Task: estimate the vdW-DF2 result for a (110)-oriented surface of Ir₄Ni₅ (space group I4/mmm, #139) (16.5 Å film) (remark: doubtful: it includes the strain energy of another functional's geometry).
Answer: γ_surf 2.09 J/m^2

Task: estimate the PET-OMat-S (machine-learned potential) result for the (100) surface of BeCd2SeTe2 (space group I-4m2) (4.2 Å film).
Answer: γ_surf 0.20 J/m^2